ZrCp(NMe2)3 adsorbed on Si0.5Ge0.5(100), with OH on each dimer's Si and H on its Ge, on alternate sides of the row (coverage 0.82 × 10¹⁴ cm⁻², molecular state) was studied in RPBE-D3//r2SCAN+rVV10 (remark: not checked against measurements; one random arrangement of the alloy; at best metastable, as a reacted form is lower in r2SCAN+rVV10), where its adsorption energy (negative if bound) equals -0.73 eV.

monoclinic (P21/c) ZrO2 with Ga on 6.25% of the cation sites and compensating vacancies on 1.56% of the O sites (clamped to the polar phase's (001) plane at -2% biaxial strain, in its own lowest orientation, one quasi-random Zr30Ga2O63 cell) was studied in r2SCAN+rVV10, where its mean in-plane stress (positive if tensile) equals -8.1 GPa.

Within collision-limit rate theory on CCSD(T)//ωB97X-D3(BJ), the gas-phase protolysis Mo(NH2)3Cl2 + NH3 → Mo(NH2)4Cl + HCl (remark: the same calculation in ωB97M-V missed its lab check on rates; no saddle was found, and the real rate may be far lower; a second search found a slower path, over a saddle) is found to have a log10 of an upper bound on the rate constant in cm³ molecule⁻¹ s⁻¹ (100 °C, high-pressure limit) of -18.9, a log10 of an upper bound on the rate constant in cm³ molecule⁻¹ s⁻¹ (200 °C, high-pressure limit) of -16.6, a log10 of an upper bound on the rate constant in cm³ molecule⁻¹ s⁻¹ (300 °C, high-pressure limit) of -15.1 and a log10 of an upper bound on the rate constant in cm³ molecule⁻¹ s⁻¹ (400 °C, high-pressure limit) of -14.1.

An O atom (neighbours Ga at 1.86 Å (which has 4 O), Ga at 1.89 Å (4 O), Ga at 1.98 Å (4 O); 1.81 Å from the defect) at an O vacancy (charge +2; the missing O was bonded to 3 Ga; nearest metals Ga at 1.8 Å, Ga at 2.4 Å, Ga at 2.6 Å, Ga at 2.9 Å and Ga at 3.3 Å) in amorphous GaZnO_x (Ga/Zn = 5/1) was studied in DFT-r2SCAN (remark: not checked against measurements; a learned potential made the glass; includes a lasting rearrangement of the glass; without the cell's charged background, about 0.2 eV higher per unit of positive charge; with the core hole its sign may differ), where its initial-state O 1s binding-energy shift (relative to its element's mean in the defect-free film) equals 0.70 eV and its initial-state O 1s binding-energy shift (relative to the same atom without the defect) equals 0.79 eV.

Within DFT-HSE06, an As vacancy near the interface of pseudomorphic In0.5Ga0.5As on InP(001) (9.6 Å into the In0.5Ga0.5As from interface 2, at a site bonded to 2 Ga + 2 In, Fermi level at the VBM of In0.5Ga0.5As, against grey As) (remark: one site in one model; the defect moves or rebonds away from this site; not converged with the cell's size; not checked against measurements) is found to have a formation energy (charge -3) of 5.67 eV.

The C–B complex (C_Si–B_Si) in 4H-carborundum (4H polytype, charge 0, spin 1/2, on the quasi-cubic site of Si and the quasi-cubic site of Si, about C1 symmetry, nucleus: Si with 4 C at 1.88 to 1.92 Å, 4.31 Å from the atom with the most spin) was studied in DFT-HSE06 (remark: the isotropic part lacks core polarization), where its isotropic ²⁹Si hyperfine coupling a equals -16.4 MHz and its axial ²⁹Si hyperfine coupling b (A∥ = a + 2b) equals -2.56 MHz.

Within rev-vdW-DF2, Cu(P(CH3)3) adsorbed on Al/Cu-terminated η2-CuAl(001) (axes b < c < a) is found to have a net Bader charge on the adsorbate of -0.43 e, a work function change on adsorption (one adsorbate per 1.23 nm²) of -0.87 eV and a highest harmonic wavenumber of the adsorbate of 3040 cm-1.

The band of the O-H stretch of hydrogen-bonded OH bonded to Si (the higher in wavenumber of 2 such; one mode per cell) at the reacting site before the step Ge-O-H* + HfCl4 → Ge-O-HfCl3* + HCl (earlier: GeCl4 binds at O-H and loses Cl as HCl, then H2O replaces the grafted group's Cl with OH, releasing HCl (three times)) on α-cristobalite SiO2(101) surface with 4.9 single silanol groups per nm² (slab model with a cell area of 1.6 nm²) was studied in DFT-PBEsol (remark: not checked against measurements; rough, from few k-points), where its infrared intensity (per cell, summed over both in-plane directions) equals 530 km/mol.

Within r2SCAN ΔSCF on HSE06 geometries, an As atom (bonded to 1 As at 2.44 Å, 1 Al at 2.46 Å, 1 Ga at 2.60 Å and 1 In at 2.70 Å; 4.3 Å from the defect's centre; 1.2 Å into the In0.5Ga0.5As from the interface) at a regular As-As bond with added 2 H (charge +2; 1.1 Å into the In0.5Ga0.5As from the interface) in a stack of overlayer of Al2O3 on (001)-oriented In0.5Ga0.5As terminated by arsenic atoms (remark: atoms' shifts narrowly missed their lab check; one small model of the interface; the alloy is an ordered stand-in; atoms move off their sites) is found to have a core-level As 3d binding-energy shift (relative to the mean line inside the In0.5Ga0.5As without the defect) of 0.95 eV.

An O atom (neighbours Ga at 1.84 Å (which has 4 O), Zn at 2.00 Å (4 O), Zn at 2.05 Å (4 O), In at 2.37 Å (4 O); 2.57 Å from the defect) at an O vacancy with one H 3.0 Å away (charge -1; as H on metal; the missing O was bonded to 1 In and 2 Zn; the metals nearest to the vacant site are In at 1.5 Å, Zn at 1.7 Å, Zn at 2.6 Å, Ga at 3.1 Å and Zn at 3.1 Å) in In-Ga-Zn oxide (amorphous, 1:1:4 metal atomic ratio) was studied in r2SCAN ΔSCF (remark: not checked against measurements; a learned potential made the glass; metals trap two of the electrons, and in HSE06 such forms are almost never as stable as charge +1; without the cell's charged background, about 0.2 eV higher per unit of positive charge), where its core-level O 1s binding-energy shift (relative to its element's mean in the defect-free film) equals 0.18 eV.

the aqueous Y(OH)2(H2O)-OY(OH)2(H2O) + HF + H3O⁺ reaction (Y–O cleavage, Y2O3 cluster model) (1 M pre-complexed etchant, +3 explicit H2O, new metal-ligand bond forms first) was studied in r2SCAN-D4/SMD//B3LYP-D4 (remark: this method missed its lab check; includes the metal's uptake of water; the metal may hold too few waters; forms with a further bridge, which can be much lower, were left out), where its Gibbs energy of the intermediate relative to the separated reactants (with the bond whole and a new group other than water on the metal, 25 °C) equals -207.9 kJ/mol, its Gibbs energy of the second transition state relative to the separated reactants (Y-O breaks, 25 °C) equals -169.8 kJ/mol and its Gibbs energy of the product complex relative to the separated reactants (25 °C) equals -187.5 kJ/mol.

Rh on the In site in indium monophosphide (InP) (spin state with total moment 1 μB for defect charge +1 and 2 μB for defect charge 0) was studied in DFT-r2SCAN (remark: the spin is unsure; such values missed their lab check), where its relaxation energy (charge +1, from the geometry of charge 0) equals 0.13 eV, its Huang Rhys factor (charge +1, from the geometry of charge 0) equals 9.0, its effective phonon energy (charge +1, along the +1/0 configuration coordinate) equals 13 meV, its relaxation energy (charge 0, from the geometry of charge +1) equals 0.14 eV, its Huang Rhys factor (charge 0, from the geometry of charge +1) equals 9.3 and its effective phonon energy (charge 0, along the +1/0 configuration coordinate) equals 14 meV.